PBEsol predicts that Ti5Ge in Cmmm, No. 65 has an enthalpy of formation of -0.29 eV per atom.
HSE06 predicts that GdPtPO in P4/nmm, No. 129 has a calculated VBM–CBM gap of 0.00 eV.
r2SCAN predicts that MgAgInSe2S in P1 (P1 order with 56% unlike pairs) (remark: doubtful) has an orientationally averaged effective hole mass (harmonic average) of 0.968 mₑ.
r2SCAN+rVV10 predicts that NbWTa2Te8 in Pmm2, No. 25 has a ρ_calc of 8.474 g/cm^3, a ⟨d_NN⟩ of 2.764 Å, a lattice parameter along the a axis of 3.646 Å, a lattice constant b of 14.11 Å, a c lattice constant of 6.322 Å and an average of the 8 shortest interatomic distances from the Ta site of 2.964 Å.
rev-vdW-DF2 predicts that Sn3S2Se2Te2 in P3m1, No. 156 (P3m1-type order, 0% pairs of dissimilar atoms) has a calculated VBM–CBM gap of 0.00 eV.
TM gives wolframite-type ScTaO4 (uniaxially strained by -1.2% along [010]) an orientationally averaged effective hole mass (harmonic average) of 2.874 mₑ.
r2SCAN+D3(BJ) predicts that C3H5N9 in P-1, No. 2 (under biaxial strain of +1.5% in the (001) plane) (remark: doubtful) has an orientationally averaged effective hole mass (harmonic average) of 5.486 mₑ.
PBEsol gives SrNbAsO2 in P4/mmm, No. 123 an enthalpy of formation of -1.90 eV per atom.
HSE06 predicts that Mg2GdLi in I4/mmm, No. 139 has a N(E) within ~0.4 eV of E_F of 0.563 states/eV per atom, a Hill shear modulus of 12.04 GPa, an aggregate Young's modulus Y (VRH) of 31.97 GPa, a maximum zone-centre vibrational frequency of the computational cell of 268.9 1/cm, a maximum spin magnetic moment on a single atom of 7.583 μ_B and a Poisson's ratio ν_H in the Hill approximation of 0.327.
PET-OMAD-S (machine-learned potential) gives NbPtGa in P-62m, No. 189 an enthalpy of formation of -0.55 eV per atom.
r2SCAN+D3(BJ) predicts that C4H7I2NS2 in Cc, No. 9 (at 2.5 gigapascals) (remark: without LO-TO splitting) has a highest Γ-point phonon frequency of 3208 1/cm.
PBEsol predicts that Li3VSe4 in Imm2, No. 44 has a calculated VBM–CBM gap of 0.00 eV.
HSE06 predicts that Mg2ZrCu in Cmcm, No. 63 has a N(E) within ~0.2 eV of E_F of 0.511 states/eV per atom.
PBEsol gives ZrCrAl6 in P4/mmm a N(E) within ~0.2 eV of E_F of 0.421 states/eV per atom, an electron spin polarization in an energy window around E_F of 5.75 %, a maximum spin magnetic moment on a single atom of 1.845 μ_B, a magnetocrystalline anisotropy energy (positive for an easy axis) of 0.007 meV per atom, a MCA energy density (+ easy axis, − easy plane) of 0.073 MJ/m³ and a μ_orb of the most magnetic element of -0.010 μ_B.
HISS gives Sr2UCu2S5 in C2/m, No. 12 (+3% uniaxial deformation along [001], cell otherwise fixed) a maximum spin magnetic moment on a single atom of 1.885 μ_B.
PBEsol+DMFT gives CdI2-type NiO2 (uniaxially strained by +1.6% along [1-100]) a highest long-lived on-site d-electron moment in the paramagnetic (PM) phase of 0.036 μ_B and a maximum short-time (τ = 0) d-shell moment of 1.194 μ_B.